Task: estimate the vdW-DF-C09 result for SnMgO2 [Imma, No. 74] ((001) plane strained biaxially by +2%).
Answer: strain energy Es 7.677 meV per atom and average in-plane stress (tensile positive) 3.744 GPa

Task: estimate the RPBE result for WCrO4 [Cmmm, No. 65] ([001] axis strained uniaxially by +1.5%).
Answer: calculated band-gap energy 0.0 eV